Calculated properties

Calculations on a Zn atom (neighbours O at 1.92, 1.94, 1.95 and 1.98 Å; nearest metal Zn at 2.90 Å; 4.97 Å from the defect) at an O vacancy holding one H (charge 0; as H on metal; the missing O was bonded to 1 Ga and 2 Zn; nearest metals Zn at 1.6 Å, Ga at 1.9 Å, Zn at 1.9 Å, Zn at 3.1 Å and Zn at 3.5 Å) in a-GaZnO (Ga:Zn = 1:5) with LAK on r²SCAN geometries (remark: not checked against measurements; a learned potential made the glass; it may ionize in a larger cell; the isotropic part lacks core polarization; this form is never the stable one in HSE06) yield an isotropic part of the ⁶⁷Zn hyperfine interaction of 14.5 MHz, a zinc-67 principal hyperfine parameter A of smallest magnitude of 13.1 MHz, an intermediate-magnitude principal component of the zinc-67 hyperfine interaction of 13.9 MHz and a principal ⁶⁷Zn HFCC (largest in magnitude) of 16.7 MHz.